crystal	symmetry	case	theory	remark	result
elemental silicon (Si)	#227	ordered alloy formed by replacing 1 out of every 8 Si atoms with As, neutral Si7As cell of symmetry P-43m, in tension along [111], other stresses relaxed	HSE06 on r2SCAN geometries	on a coarse k-mesh that may miss the band edges	HOMO–LUMO gap at the maximum r2SCAN stress (zero if the dopant introduces carriers) 0.00 eV
silicon(IV) oxide (SiO2)	#152	α-quartz structure, in biaxial tension in (10-10), equal strains in the plane, free along its normal	r²SCAN	on a k-mesh that may miss the band edges	calculated energy gap E_g at biaxial strain ε = 0% 6.62 eV; calculated energy gap E_g at biaxial strain ε = 0.8% 6.57 eV; calculated energy gap E_g at biaxial strain ε = 2% 6.46 eV; calculated energy gap E_g at biaxial strain ε = 4% 6.28 eV; calculated energy gap E_g at biaxial strain ε = 4.5% 6.23 eV; calculated energy gap E_g at biaxial strain ε = 5% 6.15 eV
free-standing monolayer GaS	-	-	rev-vdW-DF2	-	calculated forbidden energy gap 2.43 eV
LiTaO3	R3c	LiNbO3-type structure, in tension along [10-11], other stresses relaxed	HSE06 on r2SCAN geometries	past the first instability in r2SCAN; on a coarse k-mesh that may miss the band edges	E_g at the highest stress reached with r2SCAN 5.32 eV
cadmium(II) telluride (CdTe)	#216	in shear on (111) along [1-10], other stresses relaxed	HSE06 on r2SCAN geometries	on a coarse k-mesh that may miss the band edges	E_g at the highest stress reached with r2SCAN 0.92 eV
carbon (C)	#227	in tension along [211], other stresses relaxed	HSE06 on r2SCAN geometries	on a coarse k-mesh that may miss the band edges	E_g at the highest stress reached with r2SCAN 2.65 eV
Σ33 (441)[1-10] symmetric tilt grain boundary in rock-salt MgO	-	-	HSE	from thin grains and few k-points, so it can be tenths of an eV off	calculated gap energy E_g 4.30 eV; highest occupied level relative to the bulk valence band maximum 1.01 eV; lowest unoccupied state relative to the bulk CB minimum -1.22 eV
gallium mononitride (GaN)	#186	ordered alloy formed by replacing 1 out of every 6 Ga atoms with Al, wurtzite structure, neutral Ga5AlN6 cell of symmetry P31m, in tension along [0001], other stresses relaxed	HSE06 on r2SCAN geometries	on a coarse k-mesh that may miss the band edges	HOMO–LUMO gap at the maximum r2SCAN stress (zero if the dopant introduces carriers) 2.01 eV
Ga2O3	C2/m	β-gallia-type structure, axes b < c < a, β = 104°, in uniaxial strain normal to (001), lateral lattice held	r²SCAN	on a k-mesh that may miss the band edges; past the first instability in r2SCAN	calculated bandgap under a tensile strain of 10.5% 1.93 eV; calculated bandgap under a tensile strain of 11.2% 1.88 eV; calculated bandgap under a tensile strain of 11.6% 1.85 eV; calculated bandgap under a tensile strain of 12% 1.65 eV
InP	F-43m	ordered alloy with Ga on 1 of 8 In sites, neutral In7GaP8 cell of symmetry F-43m, in shear on (111) along [11-2], other stresses relaxed	r²SCAN	on a coarse k-mesh that may miss the band edges	HOMO–LUMO gap at the maximum r2SCAN stress (zero if the dopant introduces carriers) 0.00 eV
tantalum monoarsenide (TaAs)	#109	freestanding NW (wire axis ∥ [110], D = 0.95 nm), 20 atoms per repeat, as Ta10As10	RPBE on rescaled r2SCAN geometries	partly reconstructed from the ideal cut	calculated electronic band gap 0.04 eV
aluminium nitride (AlN)	#186	ordered alloy formed by replacing 1 out of every 6 Al atoms with Sc, wurtzite structure, neutral Al5ScN6 cell of symmetry P31m, in tension along [0001], other stresses relaxed	HSE06 on r2SCAN geometries	on a coarse k-mesh that may miss the band edges	HOMO–LUMO gap at the maximum r2SCAN stress (zero if the dopant introduces carriers) 4.03 eV
(110) twin plane in monoclinic HfO2	-	-	HSE	from thin grains and few k-points, so it can be tenths of an eV off; a lower structure may exist	calculated gap energy E_g 5.87 eV; highest occupied level relative to the bulk valence band maximum 0.05 eV; lowest unoccupied state relative to the bulk CB minimum 0.20 eV
Σ5 (310)[001] symmetric tilt grain boundary in rutile TiO2	-	-	HSE	from thin grains and few k-points, so it can be tenths of an eV off; may depend on the cell's size	calculated gap energy E_g 3.58 eV; highest occupied level relative to the bulk valence band maximum -0.13 eV; lowest unoccupied state relative to the bulk CB minimum 0.05 eV
germanium (Ge)	#227	in tension along [210], other stresses relaxed	r²SCAN	on a k-mesh that may miss the band edges	calculated bandgap under a tensile strain of 27.5% 0.00 eV
free-standing monolayer 2H-WTe2	-	-	G₀W₀@r2SCAN	-	calculated forbidden energy gap 1.71 eV